Simulation summary

Calculations on defect complex of N_O and F near the interface of amorphous Al2O3 on amorphous InGaZnO4 (0.2 Å into the amorphous InGaZnO4 from interface 1) with HISS (remark: one site in one model; shallow levels aren't counted; includes a wider rearrangement of the stack; its depth differs with its charge) yield a stable charge with the Fermi level at the VBM of amorphous InGaZnO4 of 6 e.
With HISS, we obtain for V_O with added N near the a-SiO2/a-InGaZnO4 interface (0.8 Å into the amorphous InGaZnO4 from interface 1) (remark: one site in one model; shallow levels aren't counted; includes a wider rearrangement of the stack; a more oxidized form may be more stable) a stable charge with the Fermi level at the VBM of amorphous InGaZnO4 of 5 e.